{"compound": "corundum (Al₂O₃)", "system": "Cᵢ, net spin 1 μB at charge +3 and 0 μB at charge +2", "method": "DFT-r2SCAN", "remark": "the same atoms are lower as another defect; such values missed their lab check", "energy released on relaxing charge state +3 from the equilibrium geometry of charge state +2 to its own [eV]": 2.17, "Huang–Rhys factor S for relaxation in charge state +3 from the geometry of charge state +2": 46, "ħΩ (charge +3, +3/+2 configuration coordinate) [meV]": 42, "energy released on relaxing charge state +2 from the equilibrium geometry of charge state +3 to its own [eV]": 2.68, "Huang–Rhys factor S for relaxation in charge state +2 from the geometry of charge state +3": 45, "ħΩ (charge +2, +3/+2 configuration coordinate) [meV]": 55}
{"compound": "gaseous GeF3(NH2)", "system": "name: aminotrifluorogermane", "method": "r2SCAN-D4//ωB97X-D3(BJ)", "remark": "not checked against measurements", "first vertical ionization energy [eV]": 11.45, "adiabatic ionization potential [eV]": 10.56, "EA_adiab [eV]": 0.87, "anion vertical electron detachment energy (VEDE) [eV]": 3.11}
{"compound": "gaseous Mo(CO)(PMe3)", "system": "name: carbonyl(trimethylphosphine)molybdenum", "method": "ωB97M-V//ωB97X-D3(BJ)", "remark": "a ground state's spin is unsure; spin-contaminated", "anion relaxation energy (E_relaxed − E_neutral geometry) [eV]": -0.03}
{"compound": "the reaction SiClN(C(CH3)(NCH(CH3)2))(CH(CH3)2)* → SiN(C(CH3)(NCH(CH3)2))(CH(CH3)2)* + Cl* on Si-terminated NiSi2(111)", "method": "RPBE//rev-vdW-DF2", "remark": "not checked against measurements", "reaction energy E_rxn, non-interacting separate adsorbates [eV]": -0.43}
{"compound": "amorphous HfO₂ surface bearing 6.7 OH groups per nm²", "system": "reaction [C2H3O2]* + Ru(tmm)(CO)3 → [C2H3O2]Ru(tmm)(CO)2* + CO (Ru(tmm)(CO)3 = tricarbonyl(trimethylenemethane)ruthenium) at a full inhibitor layer of acetic acid (bound by AcOH + OH* → C2H3O2* + H2O; 6.7 per nm²), less one molecule per cell,, 1.19 nm² cell, gas at 10 Pa", "method": "transition-state theory on optB88-vdW//r2SCAN+rVV10", "remark": "not checked against measurements; an unconfirmed saddle; one patch of a glass that a learned potential made; with estimated vibrations", "Arrhenius activation energy of the reaction from the adsorbed state at 250 °C [eV]": 1.68, "common logarithm of the forward reaction rate coefficient (per second, from the adsorbed state) at 250 °C": -3.0, "log10(k_rev/s⁻¹) at 250 °C": 5.9, "log10 of the reactive sticking coefficient at 250 °C": -15.0}
{"compound": "Si/Ti-terminated C54-TiSi₂(131) with one Ti atom at 4.6 Å depth replaced by P", "system": "axes a < b < c", "method": "rev-vdW-DF2", "remark": "this method missed its lab check on pure metals", "energy change on replacing one titanium atom with phosphorus drawn from gaseous PH₃ less 3/2 H₂, the removed atom going to solid titanium [eV]": 3.30}
{"compound": "bare Si(100), with buckled dimers (p(2×2))", "system": "Cl atom (in Cl3Hf; bonded to Hf; one of 3 alike) of the adsorbed product of the step HfCl4 → HfCl3* + Cl*, coverage 0.85 per nm²", "method": "r2SCAN ΔSCF on r2SCAN+rVV10 geometries", "remark": "not checked against measurements; the product may have lower forms", "chemical shift ΔEb of the chlorine 2p3/2 binding energy relative to chlorine bonded to hafnium in HfCl₄ vapour [eV]": -2.57, "Cl 2p3/2 initial-state shift vs. Hf-bound Cl in HfCl₄(g) [eV]": -0.54, "Cl 2p3/2 BE shift due to final-state effects, referenced to Cl bound to Hf in HfCl₄ vapor [eV]": -2.03}
{"compound": "bare Ru(0001) vs. a-HfO₂ (6.7 OH/nm²)", "system": "initial uptake of (cyclopentadienyl)tris(dimethylamido)hafnium after the inhibitor thiophene (100 Pa; a full layer wherever it stays), precursor at 10 Pa", "method": "transition-state theory on rev-vdW-DF2//r2SCAN+rVV10 (no better than guessing on published processes)", "remark": "this method missed its lab check on sticking probabilities; first steps on ideal surfaces, not a film's selectivity; one patch of a glass that a learned potential made; this approach missed its lab check on selectivity; uptake on Ru(0001) is rough", "orders of magnitude by which uptake on Ru(0001) is faster than on HfO₂ at 150 °C": -8.7, "orders of magnitude by which uptake on Ru(0001) is faster than on HfO₂ at 250 °C": -9.1, "orders of magnitude by which uptake on Ru(0001) is faster than on HfO₂ at 350 °C": -9.1}
{"compound": "amorphous InGaZnO₄ generated with a cooling rate of 3 K/ps", "system": "O atom (neighbours Ga at 1.86 Å (which has 4 O), In at 2.06 Å (5 O), In at 2.20 Å (5 O)), defect-free, quenched sample 2, rearranged to a lower form, 1 eV broadening, energy scale calibrated to ZnO's measured peak", "method": "r2SCAN with half a core hole", "remark": "not checked against measurements; a learned potential made the glass", "O K-edge absorption cross section at the 1st of 3 peaks [Mb]": 0.74, "maximum cross-section σ_max of O K-edge absorption peak 2 of 3 [Mb]": 1.20, "σ_peak (O K-edge XAS, peak 3 of 3) [Mb]": 0.47}
{"compound": "clean W(110)", "system": "reaction MoOCl4 → MoOCl3* + Cl* at a full inhibitor layer of acetic acid (bound by AcOH → C2H3O2* + ½ H2; 7.4 per nm²), 1.48 nm² cell, gas at 10 Pa", "method": "transition-state theory on optB88-vdW//r2SCAN+rVV10", "remark": "not checked against measurements; each molecule is taken to wait as the bound ion; from a constrained structure, not a true saddle; the adsorbed precursor is ionized, so this holds only at about one per cell; the inhibitors move aside, over an unknown barrier; the product can fall back, so it assumes a further step that takes 1 s; the top may be a constrained point on the way into the layer; with estimated vibrations", "log10 of the site-normalized net reaction rate in s⁻¹ at 250 °C, with competing channels neglected": -14.7, "log10 of the site-normalized net reaction rate in s⁻¹ at 400 °C, with competing channels neglected": -10.0, "log10 of the site-normalized net reaction rate in s⁻¹ at 550 °C, with competing channels neglected": -9.1}
{"compound": "bare W(110) versus amorphous SiO2 with 4.1 OH per nm²", "system": "initial uptake of methoxo(methyl)bis(methylcyclopentadienyl)hafnium after the inhibitor bis(dimethylamino)dimethylsilane (100 Pa; a layer with a one-molecule gap in each cell wherever it stays), precursor at 10 Pa", "method": "transition-state theory on r2SCAN+rVV10 (no better than guessing on published processes)", "remark": "this method missed its lab check on sticking probabilities; first steps on ideal surfaces, not a film's selectivity; one patch of a glass that a learned potential made; the reference surface relaxed to a lower form; the slab has a lower form; this approach missed its lab check on selectivity; uptake on SiO2 may be too high; uptake on W(110) may be too low", "orders of magnitude by which uptake on W(110) is faster than on SiO₂ at 150 °C": 6.3}
{"compound": "interstitial O at the Σ11 (113)[1-10] symmetric tilt grain boundary in fluorite CoSi2", "system": "2.13 solute atoms per nm²", "method": "r2SCAN + Landauer transport", "remark": "this method missed its lab check on pure metals' clean boundaries; may not be converged", "added area-specific resistance vs. the undoped boundary [fΩ m²]": 0.42, "area-specific resistance [fΩ m²]": 2.40, "mean reflection coefficient for electrons [%]": 65.8, "areal Landauer conductance [×10¹⁵ S/m²]": 0.2741}